Computed values

| Crystal | Space group | observed | Functional | Result |
|---|---|---|---|---|
| Ba₅In₅O₁₂ | #2 | - | r²SCAN | mean atomic volume 17 A^3/atom |
| CoCrO₄ | #63 | - | r2SCAN+U | bulk modulus B 79 GPa |
| Cu₂RhZr | #59 | - | r²SCAN | formation energy from the elements -0.4 eV per atom |
| wurtzite CoO | #186 | CoO (Fm-3m): ordered moment 3.8 μB (for Co, bulk) | HSE | maximum local moment m_max 2.48 Bohr magnetons; saturation magnetisation μ_0M_s 0.00 T; ferromagnetic stabilization energy relative to the lowest competing magnetic order -55 meV per magnetic atom |